formula & space group & case & functional & remark & result \\
\hline
Bi$_2$S$_3$ & R$\bar{3}$m, rhombohedral & uniaxially strained by +1% along [11$\bar{2}$0] & CHGNet 0.3.0+D3(BJ) (machine-learned potential) & - & E$_{strain}$ 0.069 meV atom⁻¹; axial stress under uniaxial loading (tensile positive) 0.048 GPa \\
cubic RuSe$_2$ & - & - & optB88-vdW & without LO-TO splitting & highest phonon wavenumber at q = 0 (without LO–TO splitting) 266 cm⁻¹ \\
MoRu & P$\bar{6}$m2, hexagonal & (0001) plane strained biaxially by -2.4% & PBEsol & - & lattice constant a 2.674 angstrom; cell parameter along the c axis 4.466 angstrom; volumetric mass density 11.83 g/cm³; mean nearest-neighbour distance 2.674 angstrom; shortest Mo nearest-neighbour distance 2.674 angstrom; longest center-to-vertex distance in the Mo coordination polyhedron 2.715 angstrom \\
WTiO4 & Pnc2 & - & PBEsol & - & density of states N(E) averaged over approximately E$_F$ ± 0.4 eV 0.639 states/eV per atom \\
W$_4$MoN$_5$ & P$\bar{6}$m2, hexagonal & - & PBEsol & - & volume 10.0 Å³ per atom \\
TiNbCu$_4$ & F$\bar{4}$3m, cubic & under biaxial strain of +3% in the (001) plane, other dimensions fixed & LDA & - & density of states N(E) averaged over approximately E$_F$ ± 0.2 eV 1.778 states/eV per atom; E$_{strain}$ 25.93 meV atom⁻¹; mean in-plane stress (negative in compression) 10.26 GPa \\
ScSbGe$_2$Te$_2$ & P4mm, tetragonal & (001) plane strained biaxially by +1% & r²SCAN & doubtful & density of states N(E) averaged over approximately E$_F$ ± 0.2 eV 0.484 states/eV per atom \\
HfTi4N5 & R-3m & - & PBE & - & volume 10.0 Å³ per atom \\